First-principles data

Task: estimate the DD-r2SCANH with spin-orbit coupling result for La2MgO4 [#139].
Answer: calculated band gap 4.60 eV

Task: estimate the r2SCAN, of the electrons alone, at long wavelengths result for NaOH·2H2O [#38].
Answer: birefringence 0.096 and refractive index 1.499
Experiment gives NaOH(H2O)2 (phase not stated) a refractive index of 1.475 (at 589 nm, greatest principal value).

Q: What does DFT-r2SCAN give for CaPdSn [#62]?
A: The formation energy is -0.84 eV/atom.

Q: What does DFT-r2SCAN give for Li2BeSi [#194]?
A: The density is 1.52 g/cm³, the energy above competing phases is -21 meV/atom, the cohesive energy is 3.13 eV/atom and the states at Fermi level is 0.08 per eV per atom.

Q: What does strained cells' stresses (r2SCAN) give for Li6BeO4 [#137] (temperature: 300, bands: hse06, carriers: holes, doping: 19)?
A: The longitudinal modulus, as AMSET was given it is 216 GPa.

Task: estimate the DFT-r2SCAN result for Ni2AlSi3 [#224].
Answer: magnetic moment 0.00 μB/atom

Q: What does r2SCAN+rVV10 give for Cs2Sn2O3 [#59]?
A: The formation energy is -1.62 eV/atom.

Q: What does DFT-r2SCAN give for Ba3Ag2Ge2Te [R-3m]?
A: The spin polarisation of the current, negative for the minority spin is 0.0 %, the lowest plasma frequency of any direction is 0.44 eV, the highest plasma frequency of any direction is 3.42 eV, the resistivity times mean free path is 30.6 10⁻¹⁶ Ω m², the resistivity times mean free path, along the best axis is 20.8 10⁻¹⁶ Ω m² and the resistivity times mean free path, along the worst axis is 519.2 10⁻¹⁶ Ω m².

Task: estimate the r2SCAN+rVV10 result for CsNa2PS4 [Pmn21] (remark: without LO-TO splitting).
Answer: highest zone-center phonon 559 cm-1

Q: What does DFT-r2SCAN give for CaIr2Si2 [I4/mmm]?
A: The phonon-limited resistivity at 300 K along the best direction in r2SCAN is 8.82 μΩ cm, the ratio of the highest to the lowest resistivity by direction in r2SCAN is 1.5, the phonon-limited resistivity at 77 K by Ziman's formula in r2SCAN is 1.38 μΩ cm, the rise of the phonon-limited resistivity with temperature at 300 K in r2SCAN is 0.40 % per K, the Drude lifetime of the electrons at 300 K in r2SCAN is 20.7 fs and the plasma energy in r2SCAN is 4.56 eV.

Task: estimate the r2SCAN with the coupling to phonons result for Th2Tc3Ga [#63].
Answer: Sommerfeld coefficient γ in r2SCAN 25.48 mJ/(mol K²)

Q: What does r2SCAN, of the electrons alone, at long wavelengths give for RbLiSiO3 [#9]?
A: The refractive index is 1.598 and the birefringence is 0.029.

Task: estimate the DFT-r2SCAN result for KCu4S3 [#123].
Answer: phonon-limited resistivity at 300 K along the best direction 59.69 μΩ cm, ratio of the highest to the lowest resistivity by direction 5.58, phonon-limited resistivity at 77 K by Ziman's formula in r2SCAN 15.52 μΩ cm, rise of the phonon-limited resistivity with temperature at 300 K in r2SCAN 0.35 % per K, Drude lifetime of the electrons at 300 K in r2SCAN 12.4 fs and plasma energy in r2SCAN 2.19 eV

Q: What does rev-vdW-DF2 give for Cs4HgTeF4 [#2]?
A: The formation energy is -2.15 eV/atom.

Q: What does DFT-r2SCAN give for BaGe6 [Cmcm]?
A: The formation energy is -0.18 eV/atom.

Task: estimate the DD-r2SCANH result for cristobalite-type boron phosphate.
Answer: calculated band gap 12.10 eV

Q: What does DFT-r2SCAN give for Li2SrTiO4 [#121]?
A: The volume is 12.0 Å³/atom.

Q: What does DFT-r2SCAN give for TlRhO3 [#161]?
A: The density is 10.06 g/cm³ and the cohesive energy is 4.04 eV/atom.

Task: estimate the DFT-HSE06 result for NaPbF3 [#173].
Answer: calculated band gap 5.71 eV

Task: estimate the r2SCAN+rVV10 result for CdGe5Te6 [#160] (without spin polarization).
Answer: calculated least direct gap 0.92 eV

Task: estimate the DFT-r2SCAN result for SrAlSiH [#156].
Answer: electronic permittivity 11.29, lowest optical vibration at Γ 152 cm⁻¹, highest vibration at Γ, with the longitudinal shift 1352 cm⁻¹ and mean frequency of the polar vibrations 205 cm⁻¹

Q: What does HSE06+D3 give for yttrium bromide [#148]?
A: The calculated band gap is 4.86 eV.

Q: What does DFT-r2SCAN give for CaAl2Te4 [I-4]?
A: The formation energy is -0.90 eV/atom.

Q: What does PBEsol, quasi-harmonic to first order give for B2 NiGa [Pm-3m]?
A: The mean linear thermal expansion at 300 K by PBEsol is 17.5 10⁻⁶/K, the mean linear thermal expansion from 300 to 1000 K by PBEsol is 18.2 10⁻⁶/K, the mean Grüneisen parameter at 300 K by PBEsol is 2.69 and the thermal pressure coefficient at 300 K by PBEsol is 8.99 MPa/K.
In the lab, NiGa (Pm-3m) shows a linear thermal expansion coefficient of 15.7 10⁻⁶/K (293 K, provisional recommended values).